According to DFT (r2SCAN), CdZn9 [Amm2] (at 10 GPa) has a distance from Cd to its farthest first-shell neighbor of 2.851 Å and a volumetric strain of -8.766 %.
According to DFT-LDA, ZrGeO4 [P21] (remark: doubtful) has a hole effective mass mh* harmonically averaged over directions of 3.342 m_0.
According to mBJ, chalcopyrite BeSiN2 (+1.6% uniaxial strain along [001]) has an electron effective mass of 0.41 m_0.
According to PET-MAD-S 1.6+D3(BJ) (machine-learned potential), trigonal Al3AsSb2 [No. 156] (+4.5% shear strain between [0001] and [1-100]) has a lowest q = 0 optical phonon frequency ν_opt (minus sign if imaginary) of 46.44 cm⁻¹.